Simulation summary

Task: estimate the DFT (PBEsol) result for Ba3SrTe4 (Pm-3m) (-1% uniaxial strain along [110]).
Answer: CBM effective mass 0.35 m_e

Task: estimate the DFT (PBEsol) result for ZrPtSi4 (Amm2) (at 6 GPa).
Answer: distance from zirconium to the furthest atom in its first coordination sphere 2.775 Å and ΔV/V_0 -3.940 %